First-principles data

Formula & Theory & Remark & 0 K thermochemical limit for the reaction [eV] \\
\hline
gas-phase dissociative electron attachment e⁻ + GeMe3(CF3) → GeMe3 + CF3⁻ & B2GP-PLYP-D3(BJ)//ωB97X-D3(BJ) & not checked against measurements & 1.86 \\